Simulation summary

Si$_{5}$H$_{12}$-adsorbed α-cristobalite SiO$_{2}$ (101) surface, 4.9 single silanol groups/nm², molecularly adsorbed at 0.61 per nm² | ωB97M-V//r²SCAN+rVV10 (remark: the same calculation in r2SCAN+rVV10 missed its lab check) | adsorption energy (negative if bound) -0.63 eV